Relaxed structures from a DFT study of the Rh2Si-terminated MnP-type RhSi(101) / 7 atomic planes of N-terminated rock-salt TiN(111) / Rh2Si-terminated MnP-type RhSi(101) junction

They can include metastable forms and reference structures, such as a clean host or a free molecule. Learned potentials proposed many of the starting structures, and made any amorphous part.

One of the parted halves (48 Rh and 48 Si atoms), relaxed in r2SCAN with the first 48 atoms held:
96
Lattice="10.4354 0 0 2.9804 10.1425 0 0 0 46" pbc="T T F"
Rh 3.573 0.089 6.523
Rh 7.841 1.349 6.5
Rh 1.71 2.625 6.523
Rh 5.978 3.884 6.5
Rh 10.281 5.161 6.523
Rh 4.114 6.42 6.5
Rh 8.418 7.696 6.523
Rh 12.686 8.956 6.5
Si 1.188 0.274 6.742
Si 9.759 2.809 6.742
Si 7.896 5.345 6.742
Si 6.032 7.88 6.742
Si 4.099 2.462 7.233
Si 2.236 4.998 7.233
Si 10.807 7.534 7.233
Si 8.944 10.069 7.233
Si 6.537 2.342 8.266
Si 4.674 4.878 8.266
Si 2.81 7.414 8.266
Si 11.382 9.949 8.266
Si 0.878 1.996 8.757
Si 9.449 4.531 8.757
Si 7.586 7.067 8.757
Si 5.722 9.602 8.757
Rh 4.659 0.92 9
Rh 8.927 2.18 8.977
Rh 2.795 3.456 9
Rh 7.063 4.715 8.977
Rh 11.367 5.992 9
Rh 5.2 7.251 8.977
Rh 9.503 8.527 9
Rh 3.336 9.786 8.977
Rh 2.169 1.013 10.664
Rh 6.472 2.289 10.686
Rh 10.74 3.549 10.664
Rh 4.609 4.825 10.686
Rh 8.877 6.084 10.664
Rh 2.745 7.361 10.686
Rh 7.013 8.62 10.664
Rh 11.316 9.896 10.686
Si 4.087 2.473 10.906
Si 2.223 5.009 10.906
Si 10.794 7.545 10.906
Si 8.931 10.08 10.906
Si 8.862 2.127 11.397
Si 6.998 4.662 11.397
Si 5.135 7.198 11.397
Si 3.271 9.734 11.397
Si 0.871 2.009 12.419
Si 9.441 4.544 12.419
Si 7.575 7.079 12.419
Si 5.713 9.616 12.419
Si 5.639 1.657 12.921
Si 3.773 4.196 12.922
Si 12.342 6.734 12.919
Si 10.48 9.265 12.917
Rh 3.255 1.845 13.145
Rh 1.389 4.382 13.145
Rh 9.957 6.913 13.147
Rh 8.095 9.447 13.147
Rh 9.426 0.587 13.152
Rh 7.563 3.12 13.151
Rh 5.697 5.658 13.152
Rh 3.832 8.197 13.151
Rh 6.943 0.67 14.807
Rh 0.812 1.955 14.833
Rh 5.081 3.215 14.806
Rh 9.381 4.482 14.832
Rh 3.203 5.769 14.806
Rh 7.507 7.021 14.832
Rh 11.771 8.294 14.807
Rh 5.645 9.569 14.832
Si 8.869 2.142 15.053
Si 7.006 4.68 15.057
Si 5.135 7.226 15.055
Si 3.27 9.756 15.052
Si 3.216 1.812 15.58
Si 1.351 4.347 15.581
Si 9.912 6.875 15.581
Si 8.052 9.411 15.583
Si 5.685 1.708 16.629
Si 3.821 4.259 16.619
Si 12.376 6.79 16.637
Si 10.512 9.312 16.646
Si 10.465 1.354 17.072
Si 8.589 3.873 17.065
Si 6.707 6.41 17.061
Si 4.855 8.967 17.068
Rh 3.807 0.299 17.224
Rh 8.087 1.532 17.209
Rh 1.952 2.837 17.225
Rh 6.214 4.068 17.216
Rh 10.513 5.364 17.224
Rh 4.331 6.639 17.213
Rh 8.64 7.894 17.225
Rh 12.909 9.165 17.208

One of the parted halves (56 N, 47 Rh, 47 Si and 42 Ti atoms), relaxed in r2SCAN with the first 48 atoms held:
192
Lattice="10.4354 0 0 2.9804 10.1425 0 0 0 46" pbc="T T F"
Si 6.051 0.167 33.643
Si 4.187 2.702 33.643
Si 2.323 5.238 33.643
Si 10.895 7.774 33.643
Si 8.963 2.356 34.134
Si 7.099 4.891 34.134
Si 5.235 7.427 34.134
Si 3.371 9.963 34.134
Rh 8.441 0.004 34.353
Rh 2.309 1.281 34.376
Rh 6.577 2.54 34.353
Rh 10.88 3.816 34.376
Rh 4.713 5.075 34.353
Rh 9.017 6.352 34.376
Rh 2.849 7.611 34.353
Rh 7.153 8.887 34.376
Rh 10.254 1.373 36.04
Rh 8.39 3.909 36.04
Rh 6.526 6.444 36.04
Rh 4.662 8.98 36.04
Rh 5.986 0.114 36.063
Rh 4.122 2.65 36.063
Rh 2.258 5.185 36.063
Rh 10.83 7.721 36.063
Si 3.6 0.298 36.283
Si 1.736 2.834 36.283
Si 10.308 5.369 36.283
Si 8.444 7.905 36.283
Si 6.512 2.487 36.773
Si 4.648 5.022 36.773
Si 2.784 7.558 36.773
Si 11.356 10.094 36.773
Si 8.95 2.367 37.807
Si 7.086 4.902 37.807
Si 5.222 7.438 37.807
Si 3.358 9.974 37.807
Si 3.29 2.02 38.297
Si 1.426 4.556 38.297
Si 9.998 7.091 38.297
Si 8.134 9.627 38.297
Rh 7.071 0.945 38.54
Rh 0.904 2.204 38.517
Rh 5.208 3.48 38.54
Rh 9.476 4.74 38.517
Rh 3.344 6.016 38.54
Rh 7.612 7.275 38.517
Rh 11.916 8.552 38.54
Rh 5.748 9.811 38.517
N 6.736 0 19.038
N 4.284 4.345 19.048
N 1.724 5.793 19.039
N 6.944 5.789 19.042
N 4.389 7.246 19.041
N 9.605 7.239 19.035
N 7.05 8.695 19.035
N 12.269 8.697 19.046
N 1.514 0.007 19.051
N 9.397 1.449 19.053
N 4.175 1.453 19.052
N 1.617 2.896 19.054
N 6.84 2.896 19.052
N 9.496 4.339 19.05
Ti 2.471 1.419 19.838
Ti 7.688 1.419 19.827
Ti 5.136 2.867 19.833
Ti 10.348 2.867 19.839
Ti 2.575 4.315 19.819
Ti 7.793 4.315 19.841
Ti 5.239 5.766 19.819
Ti 10.45 5.761 19.819
Ti 2.677 7.214 19.815
Ti 7.896 7.212 19.814
Ti 5.343 8.665 19.817
Ti 10.556 8.659 19.812
Ti 8.007 10.111 19.813
Ti 13.223 10.114 19.834
N 8.767 8.701 21.348
N 3.228 0.011 21.371
N 8.448 0.01 21.374
N 0.668 1.456 21.384
N 5.897 1.454 21.367
N 3.331 2.9 21.375
N 8.554 2.901 21.382
N 6.002 4.343 21.369
N 11.208 4.348 21.377
N 3.433 5.805 21.361
N 8.657 5.793 21.359
N 11.319 7.245 21.362
N 6.109 7.255 21.353
N 3.548 8.71 21.371
Ti 4.182 1.473 22.538
Ti 9.399 1.451 22.504
Ti 1.64 2.886 22.51
Ti 6.806 2.893 22.541
Ti 4.289 4.345 22.509
Ti 9.462 4.337 22.526
Ti 1.722 5.773 22.452
Ti 6.906 5.794 22.515
Ti 4.393 7.235 22.493
Ti 9.578 7.21 22.488
Ti 7.033 8.702 22.478
Ti 12.275 8.675 22.515
Ti 4.503 10.121 22.519
Ti 9.711 10.137 22.451
N 4.975 0.013 23.726
N 10.311 2.874 23.738
N 2.512 4.332 23.746
N 5.18 5.784 23.728
N 10.404 5.798 23.73
N 7.845 7.22 23.725
N 2.614 7.252 23.738
N 5.289 8.697 23.748
N 10.529 8.697 23.708
N 2.432 1.453 23.78
N 7.645 1.45 23.753
N 5.072 2.896 23.786
N 7.738 4.343 23.778
N 13.182 10.107 23.757
Ti 3.395 5.794 24.902
Ti 6.091 7.263 24.929
Ti 8.78 8.717 24.91
Ti 5.99 4.326 25.026
Ti 11.161 4.353 24.996
Ti 3.205 0.012 25.067
Ti 8.431 0.022 25.077
Ti 0.661 1.426 25.055
Ti 5.898 1.456 25.052
Ti 3.374 2.935 25.104
Ti 8.527 2.893 25.11
Ti 11.257 7.249 25.052
Ti 8.551 5.83 25.167
Ti 3.559 8.672 25.158
N 9.419 1.405 26.003
N 9.473 4.327 25.96
N 1.707 5.783 26.034
N 9.59 7.249 25.983
N 9.688 10.092 25.965
N 1.603 2.838 26.132
N 4.389 7.143 26.109
N 7.12 8.665 26.069
N 4.502 10.079 26.058
N 4.201 1.473 26.194
N 6.826 2.889 26.225
N 4.279 4.446 26.184
N 6.721 5.81 26.206
N 12.269 8.665 26.189
Si 4.982 5.836 27.114
Si 11.779 5.689 27.742
Si 7.844 8.574 27.67
Si 1.41 3.189 27.805
Si 4.387 0.959 27.866
Rh 9.708 4.344 27.916
Si 11.762 8.92 27.869
Rh 5.469 9.715 27.857
Rh 6.658 0.128 28.023
Rh 9.218 1.297 28.001
Si 7.053 2.521 27.97
Rh 9.958 7.221 28.05
Rh 6.969 6.497 28.261
Rh 3.42 4.487 28.377
Si 1.134 0.617 29.416
Si 9.905 2.77 29.618
Si 8.251 5.23 29.587
Si 6.024 8.223 29.564
Si 4.256 2.747 29.873
Rh 6.299 3.911 29.909
Si 10.918 7.78 30.108
Rh 12.778 9.299 30.085
Si 5.86 0.011 30.231
Rh 3.544 0.523 30.211
Rh 1.811 2.87 30.185
Si 2.398 5.294 30.227
Rh 4.386 6.636 30.236
Rh 7.847 1.473 30.319
Rh 10.502 5.401 30.279
Rh 8.441 7.795 30.269
Rh 1.166 0.509 31.882
Rh 5.428 1.747 31.868
Rh 9.789 2.965 31.925
Rh 3.735 4.192 31.87
Rh 7.956 5.397 31.906
Rh 12.244 6.858 31.887
Rh 6.07 8.137 31.909
Rh 10.328 9.256 31.907
Si 7.372 3.107 32.046
Si 3.69 8.29 31.992
Si 9.245 0.596 32.089
Si 5.594 5.721 32.069
Si 3.585 0.306 32.627
Si 1.772 2.834 32.631
Si 10.34 5.366 32.642
Si 8.421 7.858 32.64
